Simulation summary

Task: estimate the DFT (r2SCAN) result for a (101)-oriented La2SnO5 surface in Pnma.
Answer: E_surf 0.96 J m-2

Task: estimate the DFT (r2SCAN) result for Hf6O in R-3.
Answer: V/N 19.4 A^3/atom

Q: What does DFT (r2SCAN) give for Fe2Al3Si in Fd-3m?
A: The enthalpy of formation is -0.26 eV atom⁻¹.

Q: What does perturbation theory (r2SCAN) give for LaHfSbO6 in P312?
A: The ion-clamped dielectric constant passed to AMSET is 3.8.

Q: What does r2SCAN+U give for ErCrTeO6 in P-31c?
A: The r2SCAN+U BTE phonon MFP at 50% thermal conductivity accumulation at 300 K is 63.3 nm and the r2SCAN+U BTE 4ph share of heat-carrying phonon scattering at T = 300 K is 3.6 %.

Q: What does G0W0 with spin-orbit coupling give for Ge2Te3 in P-1?
A: The calculated E_g is 1.49 eV.

Task: estimate the r2SCAN, harmonic result for CaBe2Se3 in Cc.
Answer: minimum optical phonon frequency at q = 0 (r2SCAN, imaginary given as negative) 52 cm^-1, r2SCAN wavenumber of the highest optical mode at Γ excluding the non-analytical term 545 cm^-1, r2SCAN minimum phonon frequency ω_min over cell-doubling modes (< 0 if imaginary) -7 cm^-1 and highest phonon frequency calculated with r2SCAN 564 cm^-1

Q: What does DFT (r2SCAN) give for NaZn2Al4 in Cmmm?
A: The shear modulus is 30 GPa and the E is 77 GPa.

Q: What does r2SCAN+rVV10 give for a (010)-oriented Pd2Se3 surface in Pbcn?
A: The E_surf is 0.75 J m-2.

Task: estimate the BSE on r2SCAN result for Zn3BeS4 in R3m.
Answer: sulfur K-edge XANES linear dichroic signal 0.10 Mb and BSE core-exciton binding energy of the first S K-edge peak -0.6 eV

Q: What does DFT (r2SCAN) give for Y11Ni4Al9 in Cmmm?
A: The lowest principal value of ρ_e-ph at 300 K from the r2SCAN functional is 26.35 micro-ohm cm, the resistivity anisotropy ρ_max/ρ_min (r2SCAN) is 5.84, the ρ_ph(77 K) from Ziman's formula with r2SCAN is 8.55 micro-ohm cm, the phonon-limited temperature coefficient of resistivity α (300 K) is 0.365 % per K, the Drude relaxation time at 300 K (r2SCAN) is 13.5 fs and the Drude plasma frequency calculated with r2SCAN is 2.55 eV.

Task: estimate the Meep, on r2SCAN result for V4FeGa in C2/m.
Answer: WGP ER (λ = 248 nm) 25.4 dB and WGP transmission T (λ = 248 nm) 52 %

Q: What does hybrid DFT (HSE06) give for epsilon-zinc hydroxide?
A: The calculated direct band gap is 4.93 eV.

Task: estimate the DFT (r2SCAN) result for Co3Be2B in Cmcm.
Answer: shear modulus 116 GPa and E 293 GPa

Task: estimate the DFT (r2SCAN) result for a (211)-oriented SrMg2Au4 surface in I4/mmm.
Answer: work function Φ 3.56 eV

Q: What does DFT (r2SCAN) give for a (112)-oriented ZrMnSi2 surface in Immm?
A: The E_surf is 2.01 J m-2.

Q: What does hybrid DFT (HSE06) give for LiMgAs in F-43m?
A: The calculated direct band gap is 2.50 eV.

Task: estimate the DFT (r2SCAN) result for Ag2HgSiSe3S in Cm (temperature: 300, carriers: electrons, doping: 19).
Answer: best-to-worst-axis S²σ ratio at 300 K from AMSET, at the electron concentration that maximizes the best-axis S²σ 1.7, peak n-type ZT at 300 K with an assumed lattice thermal conductivity 0.06, CBM deformation potential E_def 5.5 eV, ion-clamped dielectric constant passed to AMSET 8.2 and low-frequency dielectric constant used as input to AMSET 14.3

Q: What does hybrid DFT (HSE06) give for Ba3Si4P6 in P2_1/m?
A: The calculated E_g is 1.08 eV.

Q: What does r2SCANh, of the electrons alone, at long wavelengths give for CuZn2AlTe4 in I-42m?
A: The optical anisotropy Δn is 0.005 and the index of refraction is 2.759.

Q: What does Boltzmann equation in r2SCAN give for ZnGa2GeN4 in Pmn2_1 (temperature: 300, grain: 20)?
A: The directionally averaged lattice thermal conductivity κ_L at 300 K from the r2SCAN phonon BTE is 92.23 W/mK, the 300 K lattice thermal conductivity (LTC) in the lowest-κ direction from r2SCAN Boltzmann transport calculations is 88.46 W/mK, the κ_L anisotropy (max/min) at 300 K from the r²SCAN phonon BTE is 1.11, the r2SCAN BTE mode-averaged phonon linewidth normalized by frequency at 300 K is 0.45 %, the ratio of coherence conductivity κ_c to total lattice thermal conductivity κ_L at 300 K (BTE with the r2SCAN functional) is 0.25 % and the direction-averaged κ_L (r2SCAN, 300 K, 20 nm grains) is 9.63 W/mK.

Task: estimate the DFT (r2SCAN) result for Mn3Al2Ge in Cmmm.
Answer: enthalpy of formation -0.25 eV atom⁻¹

Task: estimate the r2SCANh result for In5P3Te3 in Cm.
Answer: calculated E_g 1.12 eV

Q: What does DFT (r2SCAN) give for a (101)-oriented MgZnSnO4 surface in Imma?
A: The E_surf is 1.33 J m-2.

Q: What does r2SCAN+U give for CsBa2Cr2F11 in I4/mmm?
A: The net spin moment is 0.00 μ_B/atom.

Experimentally, TaN (P-62m) has a band gap of 0 eV (ε, hexagonal, a metal, no gap).
Task: estimate the DFT (r2SCAN) result for TaN (tantalum nitride) in P-62m.
Answer: calculated E_g 0.00 eV

Q: What does DFT (r2SCAN) give for KLiSi2O5 in P21?
A: The shear modulus is 36 GPa and the E is 85 GPa.

Q: What does DD-r2SCANH give for MgCN2 (magnesium cyanamide) in R-3m?
A: The DD-r²SCANH E_g(min. direct) − E_g(fundamental) is 0.70 eV.

Q: What does DFT (r2SCAN) give for SrFeIrO6 in P312?
A: The B_0 is 108 GPa.

Task: estimate the r2SCAN+rVV10 result for a (30-1)-oriented Er3ScS6 surface in P2_1/m (remark: 4f levels left out).
Answer: ionization potential 6.28 eV

Task: estimate the DFT (r2SCAN) result for orthorhombic perovskite calcium zirconium sulfide.
Answer: crystal density 3.39 g/cm3, formation energy ΔE_cp relative to the most competing phases 29 meV atom⁻¹ and cohesive energy 5.36 eV atom⁻¹

Q: What does strained cells' levels (r2SCAN, without spin-orbit coupling) give for BiSc3S6 in P2_1/m?
A: The valence-band deformation potential is 0.9 eV.